First-principles data

compound  theory  remark  Φ before O₂ adsorption [eV]
O₂ on the bare Ag(111) surface  the mean of r2SCAN and BEEF-vdW  may be unconverged  4.55
O₂ on a Ru monolayer on Pt(111) with 1/4 ML of preadsorbed O  the mean of r2SCAN and BEEF-vdW  may be unconverged  5.41
O₂ on a one-atom-thick Os overlayer on Co(0001) (strained by +8%, O adatoms at 3/4 ML)  the mean of r2SCAN and BEEF-vdW  may be unconverged  6.23
O2 on Zr(0001), with oxygen at 3/8 ML, away from the pair  BEEF-vdW (Quantum ESPRESSO)  may be unconverged  4.29